an independent-particle absorption spectrum (r2SCAN+U, shifted to HSE06's gap) predicts that monoclinic ferrous oxide (#15) (gap: HSE06, wavelength: 496, thickness: 200) has a calculated blueshift of the optical absorption onset from the electronic band gap of 1.16 eV, a refractive index n (λ = 496 nm) of 2.31 and a refractive-index anisotropy at 496 nm of 0.087. Experimentally, FeO (wüstite, Fm-3m) has a refractive index of 2.32 (at 589 nm). DFT (r2SCAN) gives a monoclinic Zr4Ta2C5(10-1) slab (#12) a workfunction of 3.5 eV. a photodiode's simulation (drift-diffusion, with HSE06's gap and carriers and r2SCAN+rVV10's spectrum) gives orthorhombic ZrGeTe4 (#36) (wavelength: 940, thickness: 600, diameter: 5, bias: 1.2, gap: HSE06, bands: hse06) a photodetector bandwidth of 23.62 GHz, a QE (λ = 940 nm) of 99 %, a bandwidth-efficiency product (BEP) of 23.3085 GHz and a J_sat of 4531.4 A/cm². DFT (r2SCAN) predicts that orthorhombic LaSb3O9 (#63) has a magnetic moment of 0.0 μB/atom. DFT (r2SCAN) predicts that hexagonal PmZn3 (#194) (remark: 4f levels left out) has a calculated E_gap of 0.0 eV. an optimally tuned hybrid (PBE-based, with a spin-orbit correction) predicts that tetragonal digallium pentatelluride (#87) has a calculated optimally tuned hybrid-functional separation between the lowest direct gap and the fundamental gap of 0.03 eV. r2SCAN, quasi-harmonic to first order predicts that monoclinic La2Ga2Ge3 (#12) has an α_V/3 at 300 K (r2SCAN) of 13.1 10⁻⁶/K, a r²SCAN mean coefficient of linear thermal expansion (CLTE) between 300 and 1000 K of 13.5 10⁻⁶/K, a mode-averaged Grüneisen parameter at 300 K calculated with the r²SCAN functional of 1.53 and a (∂P/∂T)_V at 300 K (r2SCAN) of 2.59 MPa/K. DFT (r2SCAN) gives tetragonal Ta5Ga3 (#140) a compression modulus of 196 GPa. r2SCAN+rVV10 gives triclinic K4Pd(PO4)2 (#2) a D_calc of 3.13 g cm⁻³, an energy above the lowest-energy combination of other phases of 12 meV atom⁻¹ and a cohesive energy per atom of 4.75 eV/atom. PBEsol, with HSE06's band energies gives monoclinic K2AsS3 (#12) an acoustic-phonon resistivity share ρ_ac/ρ for electrons (nearest 5%) of 5 %, an electron transport lifetime τ_tr of 5 fs, an electron mobility along the highest-mobility axis (full matrix elements) of 10 cm²/(V s), an n-type Seebeck coefficient magnitude predicted by that model for 10¹⁸ carriers/cm³ of 470 μV/K, an electron density-of-states effective mass (HSE06) of 1.20 m_e and a weighted electron mobility μ(m*_DOS/m_e)^(3/2) of 10 cm²/(V s). DFT (r2SCAN) gives orthorhombic LaTeI (#59) a heat of formation of -1.8 eV/atom. r2SCANh gives monoclinic Sn2(PO4)2(SO4) (#9) a magnetic moment of 0.0 μB/atom. HSE06 with spin-orbit coupling where it matters, at 300 K predicts that SbCl5 (P63/mmc) has an electron density-of-states effective mass (HSE06) of 0.47 m_e. HSE06+D3 predicts that monoclinic Ge(SeO3)2 (#14) has a V/N of 14 Å³/atom. r2SCAN+U predicts that rhombohedral ZnCrTi(PO4)3 (#161) has a shear modulus μ of 63 GPa and a Young's modulus of elasticity of 166 GPa. DFT (r2SCAN) gives triclinic Ta2Sb4O11 (#2) a heat of formation of -2.1 eV/atom.